Calculated properties

clean (100) surface of copper, F atom (bonded to 2 Cu of the surface; one of 2 alike) of reacted XeF2 (split into Xe (on Cu) and 2 × F (on Cu)), coverage 0.99 per nm² | PBEsol ΔSCF on r2SCAN+rVV10 geometries (remark: its lab check passed, but had no case like this; other products may be lower) | F 1s core-level binding energy (CLBE, Fermi-level reference, aligned to one measured peak) 682.94 eV
ZnO(10-10) (wurtzite), fluorinated, 11.9 F per square nanometre, F atom (in F5Mo; bonded to Mo, and to Zn of the surface; F-Mo 1.98 Å, F-surface Zn 2.13 Å) of reacted MoF6 (split into F5MoO (with O from the slab, on Zn) and F (on Zn)), coverage 0.75 per nm² | HSE06 ΔSCF on r2SCAN+rVV10 geometries (remark: its lab check passed, but had no case like this; the surface is metastable, as it has a lower form; other products may be lower) | F 1s core-level binding energy (CLBE, from the surface's pre-adsorption vacuum level, aligned to one measured peak) 692.05 eV
F-terminated monoclinic HfO2(001) (7.6 bridging F/nm²), F atom (bonded to 3 Hf of the surface) of reacted F2 (split into 2 × F (on Hf)), coverage 0.95 per nm² | r2SCAN ΔSCF on r2SCAN+rVV10 geometries (remark: its lab check passed, but had no case like this; one of several forms of this termination; the surface is metastable, as it has a lower form; other products may be lower) | F 1s core-level binding energy (CLBE, from the surface's pre-adsorption vacuum level, aligned to one measured peak) 691.54 eV
SiO2(101) (α-cristobalite, OSiMe3: 2.4 nm⁻², OH: 2.4 nm⁻²), F atom (bonded to Ta) of intact adsorbed TaF5, coverage 0.61 per nm² | r2SCAN ΔSCF on r2SCAN+rVV10 geometries (remark: its lab check passed, but had no case like this; one of several forms of this termination) | F 1s core-level binding energy (CLBE, from the surface's pre-adsorption vacuum level, aligned to one measured peak) 691.52 eV
dimerized Ge(100) (2×1) fully covered by OH/H pairs, one per dimer, with the OH groups in line along one side of the row, F atom (bonded to Ge of the surface; accepting an H bond from O) of reacted XeF2 (split into Xe (with no bond to the surface) and 2 × F (on Ge)), coverage 0.78 per nm² | PBEsol ΔSCF on r2SCAN+rVV10 geometries (remark: its lab check passed, but had no case like this; other products may be lower) | F 1s core-level binding energy (CLBE, from the surface's pre-adsorption vacuum level, aligned to one measured peak) 688.95 eV
hydroxylated hexagonal La2O3(0001) (10.0 OH/nm²), F atom (bonded to Mo, and to La of the surface; accepting 2 H bonds from O) of intact adsorbed MoF6, coverage 0.83 per nm² | HSE06 ΔSCF on r2SCAN+rVV10 geometries (remark: its lab check passed, but had no case like this; one of several forms of this termination; the surface is metastable, as it has a lower form; a bond of the surface opens; a little less sure, as it converged slowly) | F 1s core-level binding energy (CLBE, from the surface's pre-adsorption vacuum level, aligned to one measured peak) 688.34 eV
clean m-ZrO2(-111), F atom (in F4W; bonded to W, and to Zr of the surface; F-W 2.18 Å, F-surface Zr 2.10 Å) of the adsorbed product of the step WF5* → WF4* + F* (earlier: WF6 dissociates at its bond to F), coverage 0.75 per nm² | HSE06 ΔSCF on r2SCAN+rVV10 geometries (remark: its lab check passed, but had no case like this; the product may have lower forms) | F 1s core-level binding energy (CLBE, from the surface's pre-adsorption vacuum level, aligned to one measured peak) 689.77 eV
AlN(0001) with a 3:4 ratio of adsorbed F to top-layer Al, surface F atom (bonded to Al, and to Al of the adsorbate; 0.1 Å below the adsorbate-free surface's top heavy atom; one of 2 alike) beside intact adsorbed AlCl3, coverage 1.00 per nm² | PBEsol ΔSCF on r2SCAN+rVV10 geometries (remark: its lab check passed, but had no case like this; the slab has an unscreened polarization field; partly dissociated, with a bond stretched by over 18%; the slab's own field lowers the top's lines by roughly 0.55 eV against the substrate's; at best metastable, as a reacted form is lower; a bond of the surface opens) | F 1s core-level binding energy (CLBE, from the surface's pre-adsorption vacuum level, aligned to one measured peak) 693.39 eV
bare bixbyite Y2O3(111), F atom (bonded to 3 Y of the surface) of reacted MoF6 (split into F5Mo (on O and Y) and F (on Y)), coverage 0.52 per nm² | r2SCAN ΔSCF on r2SCAN+rVV10 geometries (remark: its lab check passed, but had no case like this; other products may be lower) | F 1s core-level binding energy (CLBE, from the surface's pre-adsorption vacuum level, aligned to one measured peak) 688.71 eV
β-Si3N4(0001) with 6.0 F and 6.0 NH per nm², surface F atom (bonded to Si, and to Al of the adsorbate; level with the adsorbate-free surface's top heavy atom) beside intact adsorbed AlMe3, coverage 0.67 per nm² | HSE06 ΔSCF on r2SCAN+rVV10 geometries (remark: its lab check passed, but had no case like this; at best metastable, as a reacted form is lower) | F 1s core-level binding energy (CLBE, from the surface's pre-adsorption vacuum level, aligned to one measured peak) 692.55 eV
non-crystalline Al2O3 layer over a non-crystalline InGaZnO4 underlayer, added F atom (bonded to 2 Al at 1.76 to 1.98 Å with an angle of 113°; 4.2 Å into the amorphous Al2O3 from the interface) at an O vacancy with added 2 F (charge 0; 5.6 Å into the amorphous Al2O3 from the interface) in a stack | PBEsol ΔSCF on HSE06 geometries (remark: atoms' shifts narrowly missed their lab check; one small model of the interface) | core-level F 1s binding energy (on a scale that puts the mean O 1s line of the amorphous Al2O3 at 531 eV, calibrated to one measured line of each element) 685.81 eV
(OH + H)/Si0.5Ge0.5(100) (Si–OH and Ge–H on each dimer, alternate sides of the row), F atom (in C4F6; bonded to C; F-C 1.31 Å; one of 3 alike) of reacted hexafluorobutadiene (inserted into a surface Ge-Si bond), coverage 0.82 per nm² | r2SCAN ΔSCF on r2SCAN+rVV10 geometries (remark: its lab check passed, but had no case like this; one random arrangement of the alloy; other products may be lower; less sure, as electrons probably drifted into a level that the hole pulls down) | F 1s core-level binding energy (CLBE, from the surface's pre-adsorption vacuum level, aligned to one measured peak) 693.02 eV
amorphous Al2O3 with 7.2 OH per nm², F atom (in a molecule with no bond to the surface; bonded to C; F-C 1.35 Å; one of 2 alike) of intact adsorbed hexafluorobutadiene, coverage 0.90 per nm² | r2SCAN ΔSCF on r2SCAN+rVV10 geometries (remark: its lab check passed, but had no case like this; one small patch, and a learned potential made the glass; the surface is metastable, as it has a lower form) | F 1s core-level binding energy (CLBE, from the surface's pre-adsorption vacuum level, aligned to one measured peak) 692.46 eV
(0001)-oriented 4H-SiC with a single OH attached to every outermost silicon atom, F atom (in CHF2; bonded to C; one of 2 alike) of reacted CF2 (turned into CHF2 (with H from the slab, on O)), coverage 1.02 per nm² | r2SCAN ΔSCF on r2SCAN+rVV10 geometries (remark: an idealized termination; other products may be lower) | F 1s core-level binding energy (CLBE, from the surface's pre-adsorption vacuum level, aligned to one measured peak) 691.86 eV
Si(111) surface with each topmost Si atom capped by one CH3, F atom (bonded to Si of the surface) of reacted XeF2 (split into Xe (with no bond to the surface), CH3F (with CH3 from the slab, with no bond to the surface) and F (on Si)), coverage 0.87 per nm² | r2SCAN ΔSCF on r2SCAN+rVV10 geometries (remark: its lab check passed, but had no case like this; other products may be lower) | F 1s core-level binding energy (CLBE, from the surface's pre-adsorption vacuum level, aligned to one measured peak) 689.49 eV
clean (110) surface of GaAs, F atom (bonded to Ga of the surface) of the adsorbed product of the step WF6 → WF5* + F*, coverage 0.74 per nm² | HSE06 ΔSCF on r2SCAN+rVV10 geometries (remark: its lab check passed, but had no case like this; the product may have lower forms; less sure, as electrons probably drifted into a level that the hole pulls down) | F 1s core-level binding energy (CLBE, from the surface's pre-adsorption vacuum level, aligned to one measured peak) 688.03 eV
bare GaN(10-10), F atom (bonded to 2 Ga of the surface) of reacted NF3 (split into N2 (with N from the slab, on Ga) and 3 × F (on Ga)), coverage 1.01 per nm² | HSE06 ΔSCF on r2SCAN+rVV10 geometries (remark: its lab check passed, but had no case like this; other products may be lower) | F 1s core-level binding energy (CLBE, from the surface's pre-adsorption vacuum level, aligned to one measured peak) 690.40 eV
bare θ-TaN(0001), ending in Ta, F atom (in F4Mo; bonded to Mo, and to Ta of the surface; one of 2 alike) of reacted MoF6 (split into F4Mo (on Ta) and 2 × F (on Ta)), coverage 1.12 per nm² | PBEsol ΔSCF on r2SCAN+rVV10 geometries (remark: its lab check passed, but had no case like this; the surface is metastable, as it has a lower form; other products may be lower) | F 1s core-level binding energy (CLBE, Fermi-level reference, aligned to one measured peak) 685.11 eV
(010)-oriented monoclinic ZrO2 between two (001)-oriented TiN electrodes with O added at an areal density of 5.5 nm⁻², added F atom (bonded to 5 Ti at 2.12 to 2.54 Å; 2.4 Å into the electrode from the electrode's outer plane) at interstitial F (2.4 Å into the electrode from the electrode's outer plane) in a stack | LAK ΔSCF on r2SCAN geometries (remark: atoms' shifts narrowly missed their lab check; one small model of the interface; includes a wider rearrangement of the stack; atoms move off their sites) | F 1s XPS peak position in binding energy (EF = 0, calibrated to one measured peak) 686.16 eV
clean (100) surface of MgO, F atom (in F5W; bonded to W; one of 2 alike) of the adsorbed product of the step WF6 → WF5* + F*, coverage 0.71 per nm² | r2SCAN ΔSCF on r2SCAN+rVV10 geometries (remark: its lab check passed, but had no case like this; the product may have lower forms) | F 1s core-level binding energy (CLBE, from the surface's pre-adsorption vacuum level, aligned to one measured peak) 688.91 eV
Al2O3 film on the In0.5Ga0.5As(110) substrate, added F atom (bonded to 1 Al at 1.74 Å; 2.1 Å into the amorphous Al2O3 from the interface) at an As dangling bond (backed by two Ga and one In) with added F (charge 0; 0.3 Å into the amorphous Al2O3 from the interface) in a stack | r2SCAN ΔSCF on HSE06 geometries (remark: atoms' shifts narrowly missed their lab check; one small model of the interface; the alloy is an ordered stand-in; the passivant doesn't stay bonded at the defect; the defect has rebonded away from its first site) | F 1s BE referenced to the In0.5Ga0.5As VBM (calibrated to a single experimental peak) 685.06 eV
bare anatase TiO2(101), F atom (bonded to Ti of the surface; F-surface Ti 1.77 Å) of reacted XeF2 (split into Xe (with no bond to the surface) and 2 × F (on Ti)), coverage 0.86 per nm² | PBEsol ΔSCF on r2SCAN+rVV10 geometries (remark: its lab check passed, but had no case like this; other products may be lower) | F 1s core-level binding energy (CLBE, from the surface's pre-adsorption vacuum level, aligned to one measured peak) 689.31 eV
clean (111) surface of Cu2O, F atom (bonded to 2 Cu of the surface) of reacted NF3 (split into NO (with O from the slab, with no bond to the surface) and 3 × F (on Cu)), coverage 0.81 per nm² | HSE06 ΔSCF on r2SCAN+rVV10 geometries (remark: its lab check passed, but had no case like this; another termination may be more stable; the surface is metastable, as it has a lower form; includes a rearrangement of the slab; other products may be lower; less sure, as electrons probably drifted into a level that the hole pulls down) | F 1s core-level binding energy (CLBE, from the surface's pre-adsorption vacuum level, aligned to one measured peak) 687.68 eV
bare Mo(110), F atom (bonded to C, and to Mo of the surface; one of 2 alike) of intact adsorbed CF2, coverage 0.89 per nm² | RPBE ΔSCF on r2SCAN+rVV10 geometries (remark: its lab check passed, but had no case like this; at best metastable, as a reacted form is lower) | F 1s core-level binding energy (CLBE, Fermi-level reference, aligned to one measured peak) 686.01 eV
model 4 of the polar SiO2/4H-SiC interfaces, added F atom (bonded to 1 H at 0.94 Å; 2.2 Å into the amorphous SiO2 from the interface at the Si face (0001) of 4H-SiC) at a regular C-C bond with added 2 F (charge +1; spin moment 1 μB; 0.1 Å into the 4H-SiC from the interface at the Si face (0001) of 4H-SiC) in a stack | HSE06 ΔSCF (remark: atoms' shifts narrowly missed their lab check; one small model of the interface; the mean of any spin-split line; the passivant doesn't stay bonded at the defect; a bond of the stack has broken; the named bond stays whole, and another breaks) | F 1s core-electron binding energy (CEBE) from the 4H-SiC VBM, with one-line calibration to experiment 684.63 eV